DFT results

We ran PBE+D3(BJ) on a neutral Ta vacancy in TaWSe4 (space group P-6m2) (24-atom cell, from the pure elements) and found that its formation enthalpy is 3.96 eV. We ran PET-OMat-S (machine-learned potential) on a neutral As-on-Al antisite (As_Al) (site 1 of 2) in Ga2AlAs2Sb (space group No. 8) (36-atom cell, from the pure elements) and found that its formation enthalpy is 1.80 eV. When a neutral Ir vacancy in IrPtSi2 (space group Pmc21) (32-atom cell, from the pure elements) is calculated with DFT-PBEsol, the formation enthalpy is 2.48 eV. When neutral interstitial Ag (Ag_i) in 3C-Ag (27-atom cell, from the pure elements) is calculated with EAM (force field), the formation enthalpy is 4.78 eV. When a neutral F interstitial defect (F_i) in WMoS4 (space group No. 187) (24-atom cell, from the pure elements) is calculated with PBE+D3(BJ), the formation enthalpy is -0.08 eV. When a neutral Si-on-C antisite (Si_C) (site 1 of 2) in SiC (space group No. 186) (under +3.6% of biaxial strain in the (0001) plane, 32-atom cell, Si-rich) is calculated with PBE+D3 (remark: doubtful: it includes the strain energy of another functional's geometry), the formation enthalpy is 2.78 eV. When a neutral Mn monovacancy (V_Mn) in NaMnSb (space group No. 129) (24-atom cell, from the pure elements) is calculated with SevenNet-0 (machine-learned potential), the formation enthalpy is -0.05 eV. We ran MACE-MPA-0+D3(BJ) (machine-learned potential) on a neutral O monovacancy (V_O) in rutile HfO2 (24-atom cell, Hf-rich) and found that its formation enthalpy is 0.85 eV. When a neutral S vacancy (site 1 of 4) in MgZn3S4 (space group P3m1) (32-atom cell, from the pure elements) is calculated with PET-OMat-S+D3(BJ) (machine-learned potential), the formation enthalpy is 4.06 eV. We ran r²SCAN+D3(BJ) on a neutral Se-on-S antisite (Se_S) (site 2 of 4) in Mo3S4SeTe (space group No. 8) (27-atom cell, from the pure elements) and found that its formation enthalpy is 0.46 eV. We ran PET-OMat-S (machine-learned potential) on a neutral Hf monovacancy (V_Hf) in a sheet of Hf2TiS6 (36-atom cell, from the pure elements) and found that its formation enthalpy is 8.62 eV. We ran DFT-PBE on a neutral N vacancy in GaAlNAs (space group P3m1) (36-atom cell, from the pure elements) and found that its formation enthalpy is 1.14 eV. We ran PBE+D3(BJ) on a neutral Cu interstitial in BiSb5Se3Te6 (space group Cm) (45-atom cell, from the pure elements) (remark: doubtful) and found that its formation enthalpy is 1.02 eV. We ran PET-OMAD-S (machine-learned potential) on a neutral Au monovacancy (V_Au) (next to 12 Au) in AgAu7 (space group No. 225) (32-atom cell, Ag-rich) and found that its formation enthalpy is 0.58 eV. When a neutral Si-on-Ge antisite (Si_Ge) in SiGe (space group No. 51) (32-atom cell, Ge-rich) is calculated with SevenNet-l3i5 (machine-learned potential), the formation enthalpy is 0.04 eV. We ran DFT-PBEsol on a neutral Al vacancy (next to 9 Al, 3 Os and 2 Ru) in OsRuAl4 (space group C2/m) (36-atom cell, from the pure elements) and found that its formation enthalpy is 3.06 eV. We ran DFT (LDA) on a neutral Cl-on-P antisite in Zr2Ge2PCl (space group P4mm) (24-atom cell, from the pure elements) (remark: doubtful: it includes the strain energy of another functional's geometry) and found that its formation enthalpy is -0.61 eV. When a neutral S monovacancy (V_S) (site 1 of 7) in HfSn3S7Se (space group No. 156) (36-atom cell, from the pure elements) is calculated with PET-MAD-S 1.6+D3(BJ) (machine-learned potential), the formation enthalpy is 4.06 eV. We ran DFT-PBE on a neutral C monovacancy (v_C) (next to 4 V and 2 Zr) in ZrVC2 (space group No. 123) (under +1.5% of biaxial strain in the (001) plane, 32-atom cell, from the pure elements) (remark: doubtful: it includes the strain energy of another functional's geometry) and found that its formation enthalpy is -1.49 eV. We ran SevenNet-0+D3(BJ) (machine-learned potential) on a neutral Li interstitial in Ti3N2O3 (space group Cmcm) (48-atom cell, from the pure elements) and found that its formation enthalpy is -1.77 eV. We ran DFT-PBEsol on a neutral N vacancy (site 1 of 3) in Zr6CN5 (space group P-3m1) (36-atom cell, from the pure elements) (remark: doubtful) and found that its formation enthalpy is 3.22 eV. We ran PET-OMat-S (machine-learned potential) on a neutral In monovacancy (V_In) in InGaPSb (space group No. 160) (28-atom cell, from the pure elements) and found that its formation enthalpy is 0.65 eV. When a neutral Ru-on-Ni antisite in RuNiAl2 (space group Fm-3m) (32-atom cell, from the pure elements) is calculated with DFT-PBEsol, the formation enthalpy is -0.51 eV. When a neutral Cd-on-S antisite (Cd_S) in CdZnSSe (space group No. 156) (36-atom cell, from the pure elements) is calculated with DFT-PBEsol, the formation enthalpy is 3.93 eV. We ran DFT-PBE on a neutral Zn monovacancy (V_Zn) (4-fold site) in CaZn2AsBi (space group No. 156) (30-atom cell, from the pure elements) and found that its formation enthalpy is 0.26 eV. We ran DFT-r2SCAN on a neutral Ti-on-Mo antisite (site 1 of 2) in TiNb2Mo2N5 (space group P3m1) (40-atom cell, from the pure elements) (remark: doubtful: it includes the strain energy of another functional's geometry) and found that its formation enthalpy is -3.68 eV. When a neutral In interstitial in spinel CdIn2O4 (space group Fd-3m) (28-atom cell, from the pure elements) is calculated with SevenNet-0+D3(BJ) (machine-learned potential), the formation enthalpy is 2.71 eV. When a neutral F interstitial defect (F_i) in MgHgSeTe (space group No. 160) (28-atom cell, from the pure elements) is calculated with PET-MAD-S 1.6 (machine-learned potential), the formation enthalpy is -3.92 eV. When a neutral Zn vacancy in β-BaZn2As2 (space group I4/mmm) (25-atom cell, from the pure elements) is calculated with DFT-PBE (remark: doubtful: it includes the strain energy of another functional's geometry), the formation enthalpy is 1.34 eV. We ran DFT-PBE on a neutral P monovacancy (V_P) (site 1 of 4) in In5P4Sb (space group No. 8) (30-atom cell, from the pure elements) and found that its formation enthalpy is 2.31 eV. We ran PBE+D3(BJ) on a neutral Ga-on-Sb antisite in zinc-blende GaSb (space group F-43m) (32-atom cell, Sb-rich) (remark: doubtful: it includes the strain energy of another functional's geometry) and found that its formation enthalpy is 1.10 eV. When a neutral N monovacancy (V_N) (site 4 of 4) in Mg2GeSiN4 (space group No. 7) (32-atom cell, from the pure elements) is calculated with DFT-PBE, the formation enthalpy is 3.86 eV.